DFT results

| crystal | symmetry | case | method | remark | e²qQ/h of ⁴⁵Sc [MHz] |
|---|---|---|---|---|---|
| wurtzite GaN | - | Cd-Sc pair ($\mathrm{Cd_{Ga}}$–$\mathrm{Sc_{Ga}}$), charge 0, spin 1/2, about Cs symmetry, nucleus: Sc with 4 N at 2.04 to 2.07 Å, part of the defect, 5.2 Å from the atom with the most spin | r2SCAN on HSE06 geometries | not checked against measurements | -8.81 |
| monoclinic HfO2 | P21/c | C on O's site next to Sc on Hf's site, charge +1, spin 1, on the O site with 3 Hf at a mean 2.08 Å, about C1 symmetry, nucleus: Sc with 6 O at 2.06 to 2.19 Å and 1 C at 2.31 Å, part of the defect, 2.31 Å from the atom with the most spin | r2SCAN on HSE06 geometries | not checked against measurements; the ground state is unsure | 16.1 |